DFT results

Q: What does SevenNet-0 (machine-learned potential) give for Be4CdS5 [P3m1]?
A: The modulus of rigidity (Hill average) is 34.84 GPa, the polycrystalline Young's modulus (Hill) is 90.60 GPa, the C11 is 121.6 GPa, the C12 is 41.85 GPa, the C13 is 49.74 GPa and the C33 is 162.8 GPa.

Task: estimate the EAM (force field) result for CoPtNi$_{2}$ [I$\bar{4}$m2, no. 119].
Answer: modulus of rigidity (Hill average) 62.82 GPa, polycrystalline Young's modulus (Hill) 170.7 GPa, C11 243.0 GPa, C12 178.1 GPa, C13 179.2 GPa and C33 251.1 GPa

Q: What does MACE-MPA-0 (machine-learned potential) give for PdNi7 [P-6m2]?
A: The modulus of rigidity (Hill average) is 77.48 GPa, the polycrystalline Young's modulus (Hill) is 205.3 GPa, the C11 is 314.9 GPa, the C12 is 157.9 GPa, the C13 is 119.0 GPa and the C33 is 335.2 GPa.

Q: What does SevenNet-0 (machine-learned potential) give for CdAc$_{2}$O$_{4}$ [I4/mmm, no. 139] (on the lattice of MgAc2O4)?
A: The modulus of rigidity (Hill average) is 50.23 GPa, the polycrystalline Young's modulus (Hill) is 137.3 GPa, the C11 is 338.5 GPa, the C12 is 118.3 GPa, the C13 is 95.25 GPa and the C33 is 269.3 GPa.

Q: What does BLYP+D3 give for GeGaBiSe [P3m1, no. 156] (remark: doubtful: it relaxed to a cell whose proportions differ from the given one's by over 8%)?
A: The modulus of rigidity (Hill average) is 16.39 GPa, the polycrystalline Young's modulus (Hill) is 41.96 GPa, the C11 is 71.85 GPa, the C12 is 20.75 GPa and the C13 is 19.95 GPa.

Q: What does PET-OMat-S (machine-learned potential) give for Cd$_{4}$SnSe$_{2}$Te$_{3}$ [R$\bar{3}$m, no. 166]?
A: The modulus of rigidity (Hill average) is 20.24 GPa, the polycrystalline Young's modulus (Hill) is 53.00 GPa, the C11 is 72.89 GPa, the C12 is 33.43 GPa, the C13 is 34.05 GPa and the C33 is 67.72 GPa.

Task: estimate the EAM (force field) result for NiAgPd$_{3}$Al [P$\bar{6}$m2, no. 187].
Answer: modulus of rigidity (Hill average) 16.82 GPa, polycrystalline Young's modulus (Hill) 48.43 GPa, C11 170.3 GPa, C12 137.8 GPa, C13 81.18 GPa and C33 262.1 GPa

Task: estimate the DFT-PBEsol result for InAlPAs [P3m1].
Answer: modulus of rigidity (Hill average) 33.60 GPa, polycrystalline Young's modulus (Hill) 86.63 GPa, C11 115.9 GPa, C12 48.35 GPa and C13 36.97 GPa

Task: estimate the PET-OMat-S (machine-learned potential) result for MnFe3Pd [I4mm].
Answer: modulus of rigidity (Hill average) 48.70 GPa, polycrystalline Young's modulus (Hill) 128.4 GPa, C11 153.9 GPa, C12 81.10 GPa, C13 111.1 GPa and C33 152.9 GPa

Q: What does SevenNet-l3i5 (machine-learned potential) give for ThTeF$_{2}$ [Pmmn, no. 59] (remark: doubtful: it relaxed to a cell whose proportions differ from the given one's by over 8%)?
A: The modulus of rigidity (Hill average) is 27.26 GPa, the polycrystalline Young's modulus (Hill) is 74.43 GPa, the Poisson's ratio ν$_{H}$ in the Hill approximation is 0.365, the longitudinal wave speed c$_{L}$ in a polycrystal is 3.926 km s⁻¹, the polycrystalline shear wave velocity is 1.808 km s⁻¹ and the elastic Debye temperature θ$_{D}$ is 224.2 K.

Q: What does PET-OMat-S (machine-learned potential) give for Ta$_{7}$Co [Im$\bar{3}$m, no. 229]?
A: The modulus of rigidity (Hill average) is 44.79 GPa, the polycrystalline Young's modulus (Hill) is 124.6 GPa, the C11 is 257.7 GPa, the C12 is 155.9 GPa, the C44 is 41.14 GPa and the Poisson's ratio ν$_{H}$ in the Hill approximation is 0.391.

Task: estimate the PET-OMAD-S (machine-learned potential) result for B2 PdCu [Pm$\bar{3}$m, no. 221].
Answer: modulus of rigidity (Hill average) 47.60 GPa, polycrystalline Young's modulus (Hill) 130.5 GPa, C11 184.9 GPa, C12 159.4 GPa, C44 105.3 GPa and Poisson's ratio ν$_{H}$ in the Hill approximation 0.370

Q: What does DFT (LDA) give for HgZnSSe [R3m, no. 160]?
A: The modulus of rigidity (Hill average) is 21.26 GPa, the polycrystalline Young's modulus (Hill) is 57.57 GPa, the C11 is 93.02 GPa, the C12 is 46.06 GPa, the C13 is 49.58 GPa and the C33 is 122.4 GPa.

Q: What does PET-OMat-S (machine-learned potential) give for Ta$_{2}$CoNiSi$_{2}$ [R$\bar{3}$m, no. 166]?
A: The modulus of rigidity (Hill average) is 63.13 GPa, the polycrystalline Young's modulus (Hill) is 168.0 GPa, the C11 is 233.5 GPa, the C12 is 117.8 GPa, the C13 is 133.7 GPa and the C33 is 255.0 GPa.

Task: estimate the PET-OMAD-S+D3(BJ) (machine-learned potential) result for AlS [P-3m1].
Answer: modulus of rigidity (Hill average) 24.13 GPa, polycrystalline Young's modulus (Hill) 59.94 GPa, C11 107.3 GPa, C12 27.94 GPa, C13 12.44 GPa and C33 53.30 GPa

Q: What does MACE-MPA-0 (machine-learned potential) give for BaCaTa2O6 [P4/mmm]?
A: The modulus of rigidity (Hill average) is 59.97 GPa, the polycrystalline Young's modulus (Hill) is 161.4 GPa, the C11 is 330.3 GPa, the C12 is 103.7 GPa, the C13 is 92.68 GPa and the C33 is 333.4 GPa.